Calculated properties

Q: What does PET-OMat-S (machine-learned potential) give for CoNi3B2 (Fmm2) (remark: without LO-TO splitting)?
A: The highest zone-center phonon is 492 cm⁻¹.

Task: estimate the GGA-PBE result for rhombohedral C2SiTa (R3m) (remark: without LO-TO splitting).
Answer: highest zone-center phonon 705 cm⁻¹